First-principles data

| Crystal | Symmetry | Case | Functional | Remark | E_surf [J/m^2] |
|---|---|---|---|---|---|
| K3CaHP2O8 | C2/m | (201) surface | r²SCAN | - | 0.54 |
| zeta′-GaAg₂ | - | (10-11) surface plane | r²SCAN | - | 0.84 |
| TaKSeS | P6₃mc, no. 186 | (0001) surface plane | r²SCAN+rVV10 | may be polar | 0.63 |
| Ni₃Sc | R-3m, no. 166 | (10-14) surface plane | r²SCAN | - | 2.21 |
| LaGeSe₃ | P2₁/c, no. 14 | (100) surface plane | r²SCAN+D4 | - | 0.23 |
| ZnHPTeO₆ | P2₁, no. 4 | (100) surface plane | r²SCAN+D4 | - | 0.46 |
| Zr3C2Cl2 | R-3m | (0001) surface | r²SCAN | - | 0.02 |
| Os₄Re₄HfScHo₂ | P3m1, no. 156 | (20-21) surface plane | r²SCAN | - | 2.64 |
| Ti₂AsH | Cmcm, no. 63 | (130) surface plane | r²SCAN | - | 1.16 |
| Ru₂Ba₅O₉Cl₂ | P6₃/mmc, no. 194 | (0001) surface plane | r²SCAN+rVV10 | - | 0.25 |
| Co₄TaZr | F-43m, no. 216 | (311) surface plane | r²SCAN | - | 2.49 |
| ThAcB₄C₂ | R-3m, no. 166 | (11-26) surface plane | r²SCAN | - | 1.43 |
| Ga₆Ca₄O₁₃ | I-43m, no. 217 | (110) surface plane | r²SCAN | - | 1.10 |
| ZnCo₃B₂ | P6/mmm, no. 191 | (21-31) surface plane, without spin polarization | r²SCAN | - | 2.20 |
| ordered CuHg₀.₅Zn₂.₅AlTe₅ | C2, no. 5 | (010) surface plane | r²SCAN+rVV10 | - | 0.45 |
| Y2C2Te | Pnma | (001) surface | r²SCAN+rVV10 | - | 1.00 |